Simulation summary

With PBEsol, we obtain for ordered Ge₀.₁₂₅Si₀.₈₇₅ [#160] (-1.5% biaxial strain in the (0001) plane) an energy relative to the unstrained cell of 6.349 meV/atom and a mean in-plane stress, positive in tension of -3.358 GPa.

With HSE06@PBE, we obtain for ordered Hf₀.₂₅Zr₀.₇₅S₂ [#1] (-0.8% uniaxial strain along [100]) a calculated band gap of 1.70 eV.

With GFN1-xTB (tight binding), we obtain for In2GaN3 [P-3m1] (+1.5% biaxial strain in the (10-10) plane) a volume of 13.3 Å³/atom.

Calculations on Ti₂Pt₂GeSi [#115] with PW91 yield a calculated smallest direct gap of 0.864 eV.

Calculations on Ti₂NbMoN₄ [#156] (-0.5% uniaxial strain along [1-100]) with PBE yield a volume of 10.1 Å³/atom.

Calculations on MnZnSSe [#8] with PBE (remark: doubtful) yield a hole mass (harmonic mean over directions) of 0.551 m_e.

Calculations on IrCo [#166] (-0.75% biaxial strain in the (0001) plane) with SevenNet-l3i5 (machine-learned potential) (remark: not the ground state) yield a volume of 12.6 Å³/atom.

Calculations on YAlS₃ [#167] with PBE (remark: without LO-TO splitting) yield a top optical phonon of 380 cm-1.

With rVV10, we obtain for ordered AlSe₀.₇₅S₀.₂₅ [#156] (remark: doubtful: it includes the strain energy of another functional's geometry) an energy of formation of -0.78 eV/atom.

With PBE, we obtain for MoRu [P-6m2] (+2.4% biaxial strain in the (0001) plane, other dimensions held) a calculated band gap of 0.00 eV. Experimentally, unstrained Mo0.5Ru0.5 (alloy) has a band gap of 0 eV (a metal, no gap).

Calculations on TaNiSi2 [P4/mmm] with PBEsol yield a density of 9.331 g/cm³, a mean distance to the nearest neighbour of 2.613 Å, a lattice constant a of 3.874 Å, a lattice constant c of 3.508 Å and a mean distance from the Ta site to its 12 nearest neighbours of 2.655 Å.

With MEAM (force field), we obtain for Mn2Co3Ni3 [P-4m2] a volume of 11.3 Å³/atom.

With LDA, we obtain for GeSiO4 [P63mc] (remark: doubtful: it includes the strain energy of another functional's geometry) an energy of formation of -2.43 eV/atom.

Calculations on ordered Cd₀.₂₅Zn₀.₇₅Te [#8] (-0.75% biaxial strain in the (001) plane) with RPBE yield a mean electron mass of 0.08 m_e.

With HSE06@PBE, we obtain for ordered In₀.₅Ga₀.₅Te [#23] (-1% biaxial strain in the (010) plane) (remark: doubtful: the k-points may have missed a band edge, or a crossing of bands) a calculated smallest direct gap of 0.466 eV.

Calculations on Au2HfS3 [Cc] with PET-OMat-S (machine-learned potential) (remark: without LO-TO splitting) yield a top optical phonon of 400 cm-1.